Computed values

| formula | functional | remark | result |
|---|---|---|---|
| Pnma SrGd2O4(001) on Fm-3m CaO(100) | r²SCAN+rVV10 with HSE06 band edges | 4f levels left out | VBO (SrGd₂O₄ relative to CaO) -0.101 eV; CBO (SrGd₂O₄ relative to CaO) -0.326 eV |
| NaCl(100)/TmOI(001) heterojunction | r²SCAN+rVV10 with HSE06 band edges | 4f levels left out | VBO (NaCl relative to TmOI) -0.953 eV; CBO (NaCl relative to TmOI) 1.72 eV |